Simulation summary

Cs2H2S (No. 15) / WC / volume 25.7 Å³/atom
sodium gold oxide Na3AuO (No. 221) / DFT (PBEsol) (remark: without LO-TO splitting) / highest zone-center phonon 369 cm-1
InAsS4 (No. 82) / r2SCAN+D4 / electron effective mass 0.84 m_e
t-zirconium(IV) oxide, +3% shear, axes [100] and [001] / DFT (r2SCAN) / static dielectric constant 50.4 [expt.: unstrained ZrO2 (tetragonal, P42/nmc): static permittivity = 26 (ceramic, 298 K, at 100 kHz)]